4H-SiC (P6_3mc), substitutional Fe impurity at the Si site (Fe_Si), 4H, q = 0, S = 2, Si(h) site, approx. Cs symmetry by DD-PBE0 on HSE06 geometries => N↑ − N↓ summed over all C atoms 0.29 electrons, N↑ − N↓ summed over all Fe atoms 3.44 electrons, N↑ − N↓ summed over all Si atoms 0.26 electrons
ZnGaInO4 (P2/m), substitutional Cr impurity at the Ga site (Cr_Ga), ordered cation arrangement, net magnetization 1 μB (q = +2), 2 μB (q = +1) by r2SCAN + one-dimensional multiphonon theory with HSE06 coupling (remark: from an extrapolated curve; other routes probably dominate; such values missed their lab check badly, and real capture can be far faster) => hole capture cross section by direct multiphonon emission at 300 K for the defect in charge state +1 2.9e-24 cm²
scission of surface-bound RuH(PF2)(PF3)2 into surface-bound RuH(PF2)(PF3) and PF3 on Ru(0001) by RPBE//rev-vdW-DF2 (remark: this method puts whole depositions too far uphill) => reaction energy with each species adsorbed separately -0.01 eV
(101) surface of α-cristobalite SiO2 with a single-silanol density of 4.9 nm⁻², etch step (*O)3Si(OCH3) + H2O(g) → (*O)2Si(OCH3)(OH) + *OH (H2O breaking the Si-O back bond), 1.63 nm² supercell by r2SCAN+rVV10 => Si-O distance at the transition state (a bond that the reaction forms) 1.81 Å, O-H distance at the transition state (a bond that the reaction forms) 1.06 Å, scissile O–H bond length in the transition structure 1.42 angstrom, scissile Si–O bond length in the transition structure 1.86 angstrom, TS imaginary frequency (lower bound) 327 cm^-1
gas-phase reaction GaMeCl2 → GaMeCl + Cl by a collision-limit estimate on ωB97M-V//PBE0-D3(BJ) (remark: not checked against measurements) => upper bound on log10(k∞/s⁻¹) at 200 °C -30.1, upper bound on log10(k∞/s⁻¹) at 300 °C -21.9, upper bound on log10(k∞/s⁻¹) at 400 °C -16.2
SnS-structured SnS in the monolayer limit, with +4% strain applied along zigzag at constant armchair lattice parameter, initialized polar and then relaxed by r2SCAN (remark: not checked against measurements) => lattice constant along the armchair direction 4.485 angstrom, lattice parameter in the zigzag direction 4.104 angstrom, thickness between the outermost atomic planes 2.88 angstrom, off-center displacement of the metal ions along the armchair axis 0.540 angstrom, in-plane component of the 2D polarization 364 pC/m, effective charge per metal atom averaged over the polar displacement 3.9 e
Pd3LaS4 (Pm-3n), r²SCAN geometry by PBEsol => ρ₀ × λ, isotropic constant electron mean free path 28.5 ×10⁻¹⁶ Ω m²
neutral Fe atom interacting with a neutral In atom in vacuum, lowest-energy state found, classical scattering from the repulsive branch, Fe incident on In at rest, as a function of laboratory energy by scalar-relativistic r2SCAN (remark: not checked against measurements) => nuclear stopping cross section at 149 eV 287 eV Å², nuclear stopping cross section at 446 eV 529 eV Å², nuclear stopping cross section at 1486 eV 939 eV Å², nuclear stopping cross section at 4459 eV 1510 eV Å²
w-Al0.83Sc0.17N:Y with Y at 16.7% of cation sites, unstressed, disorder represented by a single Al32Sc8Y8N48 quasirandom cell by r2SCAN => v_L along c at constant D 8.44 km/s
diamond-cubic Ge (Fd-3m), N on Ge's site next to Sn on Ge's site, at the measured lattice, charge -1 by r2SCAN => mean Bader charge per atom for 4 Ge atoms lying 4.4 Å from the defect center -0.02 e, mean Bader charge per atom for 2 Ge atoms lying 4.6 Å from the defect center 0.00 e, mean Bader charge per atom for 2 Ge atoms lying 4.7 Å from the defect center -0.01 e
TiN(100) surface, no adsorbates or surface termination groups, reaction HfCl3* → HfCl2* + Cl* (further dissociation; following HfCl4 → HfCl3* + Cl*; the grafted Hf is bonded to one N of the surface), surface cell area 1.16 nm² by RPBE//r2SCAN+rVV10 (remark: not checked against measurements; a lower path may exist; its electronic state is in doubt) => reaction barrier 1.18 eV
gaseous H3PO4, name: phosphoric acid by ωB97M-V//ωB97X-D3(BJ) (remark: the ion is at best metastable) => H 1s AO contribution to the excess-electron MO (optimized anion) 31 %, O 2p AO contribution to the excess-electron MO (optimized anion) 7 %, O 2s AO contribution to the excess-electron MO (optimized anion) 5 %, weight of the relaxed anion's excess-electron orbital outside the span of the occupied free-atom shells 55 %, root-mean-square radius of the excess electron's orbital at the optimized anion geometry 2.8 angstrom
Pd2Si (P-62m), N trapped at a vacancy of Si, the lowest of the inequivalent Si sites, N next to 1 Si and 3 Pd, host Si displaced off the lattice sites by r2SCAN => lowest of the three local vibrational mode energies of N (host atoms fixed) 44 meV, energy quantum of the second-highest of the three localised nitrogen vibrations with the host held fixed 44 meV, highest N vibrational frequency ħω in the rigid-lattice approximation 67 meV
gas-phase dissociation GaMe3 → GaMe2 + CH3 by CCSD(T)//ωB97X-D3(BJ) (remark: not checked against measurements) => D_0 3.27 eV
gas-phase reaction SiH3(NiPr2) → SiH2 + HNiPr2 by r2SCAN-D4//PBE0-D3(BJ) (remark: not checked against measurements; the saddle lies below the separated products) => enthalpy of activation at 298 K (one step) 252.7 kJ/mol
ordered In0.125Al0.875N (Cm), substitutional Sb impurity at the Al site (Sb_Al), ordered alloy, Wyckoff position 2a, coordinated by 4 N at an average distance of 1.91 Å by G0W0 from r2SCAN + r2SCAN relaxation energies (remark: a charge may not be stable; the host's gap may be too narrow; not converged with the cell's size; not checked against measurements) => acceptor ionization energy (0/-) 4.75 eV